Simulation summary

- intermetallic FePd2Al3 [P-3m1, No. 164]: HSE06 (remark: not the ground state; doubtful) formation energy from the elements -0.75 eV per atom